Ti6V9Al (Pm-3m) was studied in r2SCAN meta-GGA, where its cell volume per atom equals 15.8 Å^3/atom.

Within r2SCAN meta-GGA, Na4TcSe5 (P-1) (no spin) is found to have a cell volume per atom of 23.6 Å^3/atom.

Within r2SCAN meta-GGA, CrNb15O13 (P4/nmm) is found to have a cell volume per atom of 12.8 Å^3/atom.

Within r²SCAN+U, Li2CoO3 (Fddd) is found to have a cell volume per atom of 7.9 Å^3/atom.